Computed values

Crystal, Symmetry, System, Theory, Remark, Result
amorphous indium gallium zinc oxide with an atomic ratio of In:Ga:Zn = 5:1:3, -, "O atom (bonded to 2 In, 1 Ga and 1 Zn; 3.04 Å from the defect) at an O vacancy (charge 0; the missing O was bonded to 2 In and 1 Zn; nearest metals In at 1.4 Å, In at 2.1 Å, Zn at 2.2 Å, In at 3.2 Å and Zn at 3.3 Å)", LAK on r2SCAN geometries, such values missed their lab check; a learned potential made the glass, C_Q(¹⁷O) 1.90 MHz
bixbyite In2O3, No. 206, "Nb-for-In substitution, in its lowest form at each charge", DD-r2SCAN, not checked against measurements, "relaxation volume for q = +2, E_F at the VBM -1.8 Å3; defect relaxation volume in charge state +2 at E_F = E_CBM 9.6 Å3; biaxial strain coefficient of the defect formation energy ((001) plane, tensile positive), lowest value over all orientations, charge state +2, Fermi energy at the valence-band edge 15 meV/%; upper bound over defect orientations of the formation energy change per unit tensile biaxial strain in the (001) plane, charge +2, Fermi level at VBM 29 meV/%; minimum ∂E_form/∂ε over orientations, uniaxial tension along [110] with lateral relaxation, charge state +2, Fermi level at E_v 0 meV/%; max ∂E_form/∂ε for [110] uniaxial stress, tension positive, maximum taken over orientations, charge state q = +2, ε_F = VBM 11 meV/%"
gas-phase oxidative addition Rh(MeCp) + NH3 → RhH(MeCp)(NH2), -, -, transition-state theory with Eckart tunneling on ωB97M-V//ωB97X-D3(BJ), "this method missed its lab check on rates; needs a change of spin, so may be far slower; may be far slower at low pressure", decadic logarithm of the limiting high-pressure reaction probability per collision for the S = 1 pathway at 100 °C -7.6; decadic logarithm of the limiting high-pressure reaction probability per collision for the S = 1 pathway at 200 °C -7.0; decadic logarithm of the limiting high-pressure reaction probability per collision for the S = 1 pathway at 300 °C -6.5; decadic logarithm of the limiting high-pressure reaction probability per collision for the S = 1 pathway at 400 °C -6.1
"SiO2(101) (α-cristobalite, 4.9 F/nm²)", -, "etch step (*O)3SiF + CF2(g) → (*O)2SiF-CF2-*O (CF2 inserting into the Si-O back bond), 1.63 nm² cell", r2SCAN+rVV10, -, ZPE correction to E_a (adsorbed state → TS) 0.04 eV; change in zero-point energy from the separated reactants to the transition state 0.06 eV; ΔE_ZPE of adsorption into the pre-reaction state 0.02 eV; zero-point energy correction to the reaction energy relative to the separated reactants 0.11 eV
InGaZnO4 in the amorphous state, -, "In atom (bonded to 6 O; 3.52 Å from the defect) at interstitial H (charge -1; as H on metal; nearest metals Zn at 1.7 Å, Zn at 1.7 Å, Ga at 2.2 Å, In at 2.8 Å and In at 3.0 Å)", HSE06 on r2SCAN geometries, "such values missed their lab check, which had only other elements; a learned potential made the glass; usually not the lowest form at this charge; the sign means little, as η is near 1", quadrupole coupling constant C_Q of ¹¹⁵In 113 MHz
HfCl4 on 4H-polytype SiC(0001) whose top Si atoms each carry one OH, -, "coverage 1.02 per nm², intact", r2SCAN+rVV10, an idealized termination, nearest nonbonded approach of adsorbate Hf to surface O 3.64 Å; largest Δr(Hf–Cl) upon adsorption 0.006 Å
monoclinic ZrO2, P21/c, Rh on Zr's site, HSE06, less sure for a partly filled d or f shell; a charge may not be stable; the host's gap may be too narrow, (−/2−) CTL above the VBM 4.01 eV; (−/2−) CTL below the CBM 1.25 eV; (2−/3−) CTL above the VBM 4.09 eV; (2−/3−) CTL below the CBM 1.18 eV
gas-phase EI fragmentation pathway ZrClBr + e⁻ → ZrBr + Cl⁺ + 2e⁻, -, -, B2GP-PLYP-D3(BJ)//ωB97X-D3(BJ), not checked against measurements; a ground state's spin is unsure, thermodynamic threshold energy at 0 K 18.31 eV
Si-for-Al substitution at the coincidence-site-lattice interface of Al3Sc(111) with O-terminated α-quartz SiO2(0001), -, "substituting for Al 3.1 Å from the interface plane, one solute atom per 0.87 nm², matched at 3:4 surface cells, rotated by 30°, SiO2 strained by 1.7% and 1.7%", r²SCAN, "not checked against measurements; an idealized interface, with no sites tried inside the SiO2; the partner has distorted; a lower structure may exist", impurity segregation energy with respect to a substitutional lattice site in bulk Al3Sc (negative if bound) -0.27 eV
β-Ga2O3, C2/m, "As on O's site, on the O site with 3 Ga neighbours at a mean 1.91 Å, net spin 0 μB at charge +1 and 1 μB at charge 0, in a metastable form at charge +1", HSE06, a lower electronic state was found; one charge is never the lowest (negative U); one vibration describes it poorly; from an extrapolated curve; such values missed their lab check, "Huang–Rhys factor in charge state 0, starting from the geometry of charge state +1 49"
4-layer MoS2 nanosheet with AbA–BcB–AbA–BcB interlayer registry, -, "sites lettered from the bottom, anions in capitals, in an applied vertical field D/ε0, positive upward, atoms held fixed, steps are vacuum above minus below, without the applied field's own drop", r2SCAN+rVV10, not checked against measurements, potential jump in a -2 V/nm applied perpendicular field -4167.5 mV; potential jump in a -1 V/nm applied perpendicular field -2111.2 mV; potential jump in a -0.4 V/nm applied perpendicular field -876.9 mV; potential jump in a 0 V/nm applied perpendicular field -54.4 mV; potential jump in a 0.4 V/nm applied perpendicular field 768.2 mV; potential jump in a 1 V/nm applied perpendicular field 2001.7 mV
electron-impact fragmentation of AlClI gas into the cation AlCl⁺ and the atomic anion I⁻, -, -, PBE0-D3(BJ)//ωB97X-D3(BJ), not checked against measurements, thermodynamic threshold energy at 0 K 7.92 eV